{"formula": "SiO2(101) (α-cristobalite, 4.9 single silanols/nm²)", "case": "gain peak (mostly the C-H stretch of CH bonded to two O) in the infrared difference spectrum (after less before, reacting groups only, field normal to the surface, 20 cm-1 line width) of the step O-HfCl3* + HCOOH → O-HfCl2(O2CH)* + HCl (earlier: HfCl4 binds at O-H and loses Cl as HCl), 1.6 nm² supercell", "xc": "r2SCAN+rVV10", "remark": "not checked against measurements; the product may have lower forms", "IR intensity gained per cell (single-line equivalent at equal height) [km/mol]": 3.1}
{"formula": "otherwise H-covered Si(110)", "case": "gain peak (mostly the Si-H stretch of SiH bonded to three Si) in the infrared difference spectrum (after less before, reacting groups only, field normal to the surface, 20 cm-1 line width) of the step Ge2H6(g) → GeH3* + GeH3* (at two bonded surface atoms (bare Si and bare Ge)), 1.3 nm² cell", "xc": "r2SCAN+rVV10", "remark": "not checked against measurements; the product may have lower forms", "IR intensity gained per cell (single-line equivalent at equal height) [km/mol]": 6.3}
{"formula": "(0001)-oriented α-Al2O3 with a hydroxylated surface (15.3 bridging OH sites/nm²)", "case": "gain peak (mostly the antisymmetric C-H stretch of CH2 bonded to two C) in the infrared difference spectrum (after less before, reacting groups only, field normal to the surface, 20 cm-1 line width) of the step O-H* + Si(nPr)Cl3 → O-Si(nPr)Cl2* + HCl, 1.4 nm² supercell", "xc": "r2SCAN+rVV10", "remark": "not checked against measurements; the product may have lower forms", "IR intensity gained per cell (single-line equivalent at equal height) [km/mol]": 14}